Simulation summary

Calculations on the gas-phase dissociative electron attachment e⁻ + SiCl3(NHtBu) → SiCl2(NHtBu) + Cl⁻ with ωB97M-V//ωB97X-D3(BJ) (remark: not checked against measurements) yield a thermodynamic threshold (T = 0 K) of 1.26 eV.

Calculations on the band of the rock of CH3 bonded to Si (mixed with the wag of SiH2 bonded to C and Si; Si-C stretch of CH3 bonded to Si; the lower in wavenumber of 2 such; one mode per cell) at the reacting site after the step SiH3CH3(g) → SiH2CH3* + H* (at two bonded surface atoms (bare Si and bare Si)) on H-terminated Si(110) (apart from the reaction site) (1.3 nm² surface cell) with r2SCAN+rVV10 (remark: the product may have lower forms) yield a fraction of the band's vibrational character from the assigned motion of 40 %.

With r2SCAN+rVV10, we obtain for a free-standing (101) film of 8 cation layers cut from polar orthorhombic (Pca21) ZrO2 (polar axis c, 1×2 cell, with 3 × (OH⁻ added on the positive face and H⁺ added on the negative face) per 74 Å² cell) (remark: not checked against measurements) a mean cation–anion bond length in cation layer 1 (numbered from the positively polarized face) of 2.109 Å, a mean cation–anion bond length in cation layer 2 (numbered from the positively polarized face) of 2.167 Å, a mean cation–anion bond length in cation layer 3 (numbered from the positively polarized face) of 2.178 Å, a mean cation–anion bond length in cation layer 4 (numbered from the positively polarized face) of 2.154 Å, a mean cation–anion bond length in cation layer 5 (numbered from the positively polarized face) of 2.149 Å and a mean cation–anion bond length in cation layer 6 (numbered from the positively polarized face) of 2.145 Å.

With r2SCAN+rVV10, we obtain for polar orthorhombic Hf0.5Zr0.5O2 with Ce substituting for 6.25% of the cations (uniform switching with polar-spacer interchange, (111) film, ε_biax = +2%, one quasirandom Hf15Zr15Ce2O64 cell) (remark: not checked against measurements; another path to the same state is lower) a ferroelectric switching energy barrier of 66.7 meV per formula unit.

With optB88-vdW//rev-vdW-DF2, we obtain for CO(ad) → C(ad) + O(ad) on Ru(0001) (CO precoverage: 5.9 nm⁻²) (supercell area of 1.02 nm²) (remark: the same calculation in rev-vdW-DF2 missed its lab check on clean surfaces' barriers; any barrier to entering the layer is left out) a transition-state energy relative to the gas-phase reactant of 0.26 eV.

With transition-state theory on rev-vdW-DF2//r2SCAN+rVV10, we obtain for the reaction MoCl4* + H2 → MoHCl3* + HCl on amorphous HfO2 with 6.7 OH per nm², carrying the product of MoCl5 → MoCl4* + Cl* (1.19 nm² cell, gas at 10 Pa) (remark: not checked against measurements; one patch of a glass that a learned potential made) an Arrhenius parameter E_a for the rate constant from the adsorbed state at 250 °C of 1.06 eV, a log10(k/s⁻¹) from the adsorbed state at 250 °C of 0.4, a log10(k_rev/s⁻¹) at 250 °C of 10.7, an E_A (Arrhenius) for volatile product desorption at 250 °C of 0.36 eV, a log10 k_des (k_des in s⁻¹) for the gaseous product at 250 °C of 11.6 and a decadic logarithm of the reaction probability per incident molecule at 250 °C of -13.3.

With PBEsol (partly with r2SCAN force constants) + T-matrix and Boltzmann transport, we obtain for an iron interstitial in indium gallium zinc oxide (No. 160) (ordered configuration, +3 charge state, 5 unpaired spins, carrier scattering excluded, defect density 1e20 cm⁻³) (remark: the same calculation in r2SCAN missed its lab check on dopants that give free carriers; the defect's scattering is probably a little low; leaves out scattering by the defect's spin or reorientation; the real, disordered material conducts heat much less well) a mode-averaged phonon-defect scattering rate at 0.5 THz with only the interatomic force constants (IFCs) perturbed of 0.092 ns⁻¹, a mode-averaged phonon-defect scattering rate at 1 THz with only the interatomic force constants (IFCs) perturbed of 1.5 ns⁻¹, a mode-averaged phonon-defect scattering rate at 1.5 THz with only the interatomic force constants (IFCs) perturbed of 17 ns⁻¹, a mode-averaged phonon-defect scattering rate at 2 THz with only the interatomic force constants (IFCs) perturbed of 110 ns⁻¹, a mode-averaged phonon-defect scattering rate at 3 THz with only the interatomic force constants (IFCs) perturbed of 150 ns⁻¹ and a mode-averaged phonon-defect scattering rate at 4 THz with only the interatomic force constants (IFCs) perturbed of 140 ns⁻¹.

Calculations on gaseous MnCp2 (name: bis(cyclopentadienyl)manganese) with binary-encounter-Bethe (BEB) theory on Hartree-Fock orbitals with an ωB97M-V threshold (remark: not checked against measurements; its ionization threshold is unsure; Hartree-Fock's electronic state may differ from DFT's; a ground state's spin is unsure) yield a peak electron-impact TICS of 25.4 Å² and an incident electron energy at maximum ionization cross section of 75 eV.

With transition-state theory on optB88-vdW//r2SCAN+rVV10, we obtain for the reaction Mo(PhEt)2 → C16H19Mo* + H* (by C-H scission, on the surface's metal atoms; Mo(PhEt)2 = bis(ethylbenzene)molybdenum) at a full inhibitor layer of butanethiol (bound by BuSH → C4H9S* + ½ H2; 5.6 per nm²), less one molecule per cell, on bare TiN(100) slab (1.78 nm² supercell, gas pressure 10 Pa) (remark: not checked against measurements; a structure isn't fully relaxed; from a constrained structure, not a true saddle; its electronic state is in doubt; the reference layer relaxed to a lower form; with estimated vibrations) a log10(k/s⁻¹) from the adsorbed state at 250 °C of -19.5.

With rev-vdW-DF2, we obtain for gaseous Ga(PMe3)H3 (from the crystal with space group P21/m, 2 formula units per primitive cell) a dipole moment of 5.67 D, a harmonic wavenumber of the lowest-frequency vibrational mode of 83 cm⁻¹ and a mean r(Ga–P) of 2.432 Å.

Calculations on the aqueous cleavage of the Sn-O bond of Sn(OH)3-OSn(OH)2CH3 (a cluster model of a tin-oxo resist) by OH⁻ (with 3 extra water molecules treated explicitly, 1 mol L⁻¹ etchant, via hydrolysis) with ωB97M-V/SMD//B3LYP-D4 (remark: this method missed its lab check; the metal has fewer neighbors than in many solids, so may react far more easily than its film; the metal may hold too few waters; ωB97M-V's barriers on metals are below measured ones; forms with a further bridge, which can be much lower, were left out) yield a gas-phase electronic term ΔE‡_gas of the Gibbs energy of activation at 25 °C of 16.3 kJ/mol, a ΔΔG‡_solv (continuum model, 25 °C) of 6.2 kJ/mol, a zero-point vibrational energy (ZPVE) contribution to the Gibbs energy of activation at 25 °C of 1.7 kJ/mol, a thermal enthalpy term in the activation free energy at 25 °C of -2.9 kJ/mol and an entropic barrier −TΔS‡ at 25 °C of 6.1 kJ/mol.

Calculations on bis(acetylacetonato)dicarbonylruthenium adsorbed on a full inhibitor layer of acetic acid (bound by AcOH + OH* → C2H3O2* + H2O; 3.4 per nm²) on a-SiO2 (4.1 OH/nm²) (surface cell area 1.45 nm²) with transition-state theory on ωB97M-V//r2SCAN+rVV10 (remark: not checked against measurements; crowded by its periodic images; one patch of a glass that a learned potential made; the slab has a lower form; with estimated vibrations) yield a molecular desorption activation energy from the local Arrhenius slope at 250 °C of 1.08 eV, a decadic logarithm of the molecular desorption rate constant in s⁻¹ at 150 °C of 5.8, a decadic logarithm of the molecular desorption rate constant in s⁻¹ at 250 °C of 8.3 and a decadic logarithm of the molecular desorption rate constant in s⁻¹ at 350 °C of 10.0.

Calculations on N(CH3)2(ads) → CH3NCH2(ads) + H(ads) on Si-terminated C54-phase TiSi2(111) with RPBE//rev-vdW-DF2 (remark: not checked against measurements) yield a reaction energy for separately adsorbed reactants and products of 0.31 eV.

Calculations on the abstraction BBr3(g) + SiH3(g) → BBr2(g) + SiH3Br(g) with r2SCAN-D4//ωB97X-D3(BJ) yield a 298 K reaction enthalpy of 24.8 kJ/mol.

With HSE06 on r2SCAN geometries, we obtain for an O atom (bonded to 2 In and 1 Ga; 3.73 Å from the defect) at interstitial H (charge -1; as a hydroxyl; nearest metals Ga at 2.3 Å, In at 2.7 Å, Ga at 2.9 Å, In at 2.9 Å and Ga at 2.9 Å) in amorphous In-Ga-Zn oxide (In:Ga:Zn = 2:2:1) (remark: such values missed their lab check; a learned potential made the glass; metals trap two of the electrons, and in HSE06 such forms are almost never as stable as charge +1) a nuclear quadrupole coupling constant C_Q of ¹⁷O of 4.72 MHz.

Calculations on gaseous AlMe3(py) (name: trimethyl(pyridine)aluminium) with ωB97X-D3(BJ) yield a zero-point energy of 5.418 eV.